Simulation summary

PbSnS2 in Pmmn, No. 59, (0 1 0)-oriented surface, slab thickness = 11.7 Å by HSE => E_vac − E_CBM 3.01 eV
Y2Zn4GaAl3 in P-4m2, No. 115, substitutional Hg on the Ga site, 1-in-4 replacement by GGA-PBEsol => electronic DOS in a window of about ±0.4 eV centered on the Fermi energy 0.274 states/eV per atom
MoTe2, two-dimensional (2D) nanosheet by GGA-PBEsol => E_vac − E_CBM 3.73 eV
Rb3NbS2Te2 in Fmm2, No. 42 by PET-OMat-S (machine-learned potential) => Debye characteristic temperature from elastic data 119.3 K
Sc3Zn9Al2 in C2/m, No. 12, neutral vacant Al site, 28-atom host supercell, chemical potentials taken from the elemental phases by PET-OMAD-S (machine-learned potential) => defect formation enthalpy ΔHf 1.39 eV
Mg3LaY2Ir3 in Amm2, No. 38, (0 1 0)-oriented surface, slab thickness = 12.5 Å by HSE => electronic DOS in a window of about ±0.2 eV centered on the Fermi energy 0.362 states/eV per atom
Sc2BiO2 in I4/mmm, No. 139 by r²SCAN => a 3.658 Å, lattice parameter c 12.79 Å, density ρ 6.418 g/cm3, mean nearest-neighbour distance 2.342 Å, minimum atomic pair distance r_min 2.076 Å
V2O3 in C2/m, (100) surface, 5.0 Å film by GGA-PBEsol => electronic DOS in a window of about ±0.2 eV centered on the Fermi energy 0.574 states/eV per atom
Sr2NF in Fd-3m, No. 227, (0 0 1)-oriented surface, slab thickness = 7.9 Å by r²SCAN => E_vac − E_CBM 1.41 eV
Ir5Co in P-62m, No. 189, (10-10)-oriented surface, slab thickness = 16.1 Å by GGA-PBEsol (remark: not the ground state) => vacuum work function 5.09 eV
YNi2GeP in I4mm, No. 107, substitutional Si on the Ge site, 1-in-5 replacement by HSE => energy of substitution -0.46 eV
Sr2Bi2O5 in Pnma, No. 62 by r²SCAN => average volume per atom 19.0 Å^3/atom
Zr3IrRh2Zn3 in P-62m, (10-10) surface, 18.8 Å film by HSE => vacuum work function 3.81 eV
titanite-type CaGe2O5 in C2/c, Te substituting for Ge (4-fold site), 1 in 8 by DD-RSH-CAM => computed max. energy gap near EF 5.117 eV, computed energy gap between occupied and unoccupied states 5.117 eV
ZrPd2Cu in I4/mmm, No. 139 by LDA => computed energy gap 0.00 eV
SrCaSn in P31m, No. 157, neutral vacant Sn site (next to 6 Ca and 3 Sr), calculated in a cell of 27 atoms by TM (remark: doubtful) => net μ_spin per cell 0.270 μ_B, maximum atom-resolved spin moment 0.007 μ_B